Computed values

RbBr (rubidium bromide) (Fm-3m), in the unit cell of RbI by LDA => Poisson's ratio (Hill average) 0.138, longitudinal speed of sound in a polycrystal 2.113 km/s, transverse speed of sound in a polycrystal 1.369 km/s, elastic Debye temperature 125.4 K; vs observed: unstrained RbBr (NaCl structure, Fm-3m): longitudinal speed of sound 2.587 km/s (polycrystal, derived from elastic constants and density, VRH average); unstrained RbBr (rock salt, Fm-3m): Poisson's ratio 0.297 (single crystal, 300 K, Hill average of measured single-crystal constants, ultrasonic pulse), transverse speed of sound 1.387 km/s (single crystal, 295 K, Hill average of single-crystal constants, ultrasonic pulse); unstrained RbBr (rocksalt, Fm-3m): Debye temperature 134 K (calorimetric, low-temperature limit)
B2 cesium chloride, under 4.5 GPa by GGA-PBEsol => Poisson's ratio (Hill average) 0.282, longitudinal speed of sound in a polycrystal 3.742 km/s, transverse speed of sound in a polycrystal 2.062 km/s, elastic Debye temperature 223.2 K; vs observed: CsCl (CsCl structure, Pm-3m) at ambient pressure: Debye temperature 159 K (298 K, from elastic constants, from room-temperature elastic constants); CsCl (CsCl type, Pm-3m) at ambient pressure: longitudinal speed of sound 2.82 km/s (286 K, Hill average from single-crystal constants, ultrasonic pulse), transverse speed of sound 1.594 km/s (286 K, Hill average from single-crystal constants, ultrasonic pulse); CsCl (Pm-3m) at ambient pressure: Poisson's ratio 0.266 (298 K, adiabatic, Hill average of single-crystal elastic constants, ultrasonic)